Simulation summary

Crystal	Symmetry	System	Theory	Remark	Change in harmonic wavenumber upon deuteration at the defect's H site [cm⁻¹]	Harmonic isotopic frequency ratio ω_H/ω$_D$ (D substituted for the H atom of the defect)
alpha-Al2O3	R-3c	interstitial H, charge -1, S6 symmetry, local vibrational mode: the highest of 2, an asymmetric Al-H-Al stretch	r2SCAN	rough, as the stretch pulls hard on its neighbours	-626.4	1.399